DFT results

Crystal & Space group & Functional & Remark & Result \\
\hline
La$_{2}$NiO$_{3}$F$_{2}$ & Cccm, no. 66 & r2SCAN+U & has imaginary modes & most negative vibrational frequency of the lattice -45 1/cm; frequency of the highest phonon mode 583 1/cm \\
MnSbO & P4/nmm, no. 129 & r2SCAN+rVV10 & has imaginary modes & most negative vibrational frequency of the lattice -45 1/cm; frequency of the highest phonon mode 535 1/cm \\
AlSnBrCl$_{4}$ & C2/m, no. 12 & r2SCAN+rVV10 & has imaginary modes & most negative vibrational frequency of the lattice -37 1/cm; frequency of the highest phonon mode 536 1/cm; highest zone-center longitudinal optical phonon frequency 536 1/cm \\
BiCu(PO4)2 & P21/m & r²SCAN & has imaginary modes & most negative vibrational frequency of the lattice -141 1/cm \\
CuNiCr2O8 & C2/m & r2SCAN+U & has imaginary modes & most negative vibrational frequency of the lattice -116 1/cm; frequency of the highest phonon mode 1014 1/cm; highest zone-center longitudinal optical phonon frequency 1014 1/cm \\
Tl$_{3}$ZrSb$_{3}$S$_{8}$ & R$\bar{3}$m, no. 166 & r2SCAN+rVV10 & has imaginary modes & most negative vibrational frequency of the lattice -34 1/cm; frequency of the highest phonon mode 294 1/cm \\
FeTiF6 & C2 & r2SCAN+U & has imaginary modes & most negative vibrational frequency of the lattice -351 1/cm; frequency of the highest phonon mode 704 1/cm; highest zone-center longitudinal optical phonon frequency 704 1/cm \\
Zn$_{3}$GeF$_{8}$ & Cm, no. 8 & r²SCAN & has imaginary modes & most negative vibrational frequency of the lattice -43 1/cm; frequency of the highest phonon mode 618 1/cm; highest zone-center longitudinal optical phonon frequency 618 1/cm \\
dittmarite-type NH$_{4}$MnPO$_{4}$·H$_{2}$O & - & r2SCAN+U+rVV10 & has imaginary modes & most negative vibrational frequency of the lattice -93 1/cm; frequency of the highest phonon mode 3595 1/cm; highest zone-center longitudinal optical phonon frequency 3595 1/cm \\
AgAs$_{3}$O$_{8}$ & C2/m, no. 12 & r²SCAN & has imaginary modes & most negative vibrational frequency of the lattice -45 1/cm; frequency of the highest phonon mode 969 1/cm; highest zone-center longitudinal optical phonon frequency 969 1/cm \\
Lu$_{3}$IrO$_{7}$ & P2$_{1}$/m, no. 11 & r²SCAN & has imaginary modes & most negative vibrational frequency of the lattice -89 1/cm; frequency of the highest phonon mode 812 1/cm \\
AsTe & C2, no. 5 & r2SCAN+rVV10 & has imaginary modes & most negative vibrational frequency of the lattice -12 1/cm; frequency of the highest phonon mode 234 1/cm \\
Pr$_{3}$SbO$_{7}$ & Cmcm, no. 63 & r²SCAN & has imaginary modes & most negative vibrational frequency of the lattice -37 1/cm; frequency of the highest phonon mode 741 1/cm \\
Ba$_{2}$Ge$_{5}$Si$_{3}$O$_{18}$ & P$\bar{6}$, no. 174 & r²SCAN & has imaginary modes & most negative vibrational frequency of the lattice -28 1/cm; frequency of the highest phonon mode 1133 1/cm; highest zone-center longitudinal optical phonon frequency 1133 1/cm \\
Fr2KGa3F12 & R-3m & r²SCAN & has imaginary modes & most negative vibrational frequency of the lattice -37 1/cm; frequency of the highest phonon mode 636 1/cm; highest zone-center longitudinal optical phonon frequency 636 1/cm \\
AgMnP$_{2}$S$_{6}$ & C2, no. 5 & r2SCAN+rVV10 & has imaginary modes & most negative vibrational frequency of the lattice -25 1/cm \\
BaPdO$_{3}$ & P6$_{3}$/mmc, no. 194 & r²SCAN & has imaginary modes & most negative vibrational frequency of the lattice -55 1/cm; frequency of the highest phonon mode 613 1/cm; highest zone-center longitudinal optical phonon frequency 609 1/cm \\
silver(I) hexafluoroantimonate (AgSbF$_{6}$) & Ia$\bar{3}$, no. 206 & r²SCAN & has imaginary modes & most negative vibrational frequency of the lattice -17 1/cm; frequency of the highest phonon mode 674 1/cm; highest zone-center longitudinal optical phonon frequency 674 1/cm \\
YbAl$_{2}$Cl$_{8}$ & I4$_{1}$/acd, no. 142 & r2SCAN+rVV10 & has imaginary modes & most negative vibrational frequency of the lattice -13 1/cm; frequency of the highest phonon mode 555 1/cm \\
LiScAs$_{2}$O$_{7}$ & C2, no. 5 & r²SCAN & has imaginary modes & most negative vibrational frequency of the lattice -44 1/cm; frequency of the highest phonon mode 1007 1/cm; highest zone-center longitudinal optical phonon frequency 1007 1/cm \\
AgAsSe$_{2}$ & R$\bar{3}$m, no. 166 & r²SCAN & has imaginary modes & most negative vibrational frequency of the lattice -95 1/cm \\
K$_{3}$PtHS$_{2}$O$_{6}$Cl$_{2}$ & Cmc2$_{1}$, no. 36 & r²SCAN & has imaginary modes & most negative vibrational frequency of the lattice -492 1/cm; frequency of the highest phonon mode 1577 1/cm; highest zone-center longitudinal optical phonon frequency 1577 1/cm \\
La$_{4}$MgMn$_{3}$O$_{12}$ & P$\bar{1}$, no. 2 & r2SCAN+U & has imaginary modes & most negative vibrational frequency of the lattice -189 1/cm \\
AgHfO(AsO4) & C2/c & r²SCAN & has imaginary modes & most negative vibrational frequency of the lattice -17 1/cm; frequency of the highest phonon mode 930 1/cm \\